At the DFT (r2SCAN) level, In2WO3 in P-1 shows a formation energy per atom of -1.5 eV/atom.
According to a fit to the RPA's screening (on r²SCAN's bands), hexagonal LiPSr in P-6m2, no. 187 has a range-separation parameter μ of 1.18 Å⁻¹.
At the DFT (r2SCAN) level, Mg2NbN3 in Cmcm shows an ε_∞ (r2SCAN) of 8.99.
At the r²SCAN+rVV10 level, monoclinic BiLa3S3 in Cc, no. 9 (spin-paired calculation) shows a formation energy per atom of -2.1 eV/atom.
According to r²SCAN+rVV10, triclinic Ca4ZrSi4O14·5H2O in P1, no. 1 has a volume of 10 Å^3/atom.
At the DFT (r2SCAN) level, tetragonal As2Mn2Pb in I4/mmm, no. 139 shows a volume of 22 Å^3/atom.
According to r²SCAN+rVV10, rhombohedral Al2S5V2 in R-3m, no. 166 has a volume of 19 Å^3/atom.
At the DFT (PBEsol) level, monoclinic Co2TaZr in P21/m, no. 11 shows a bulk modulus of 193 GPa.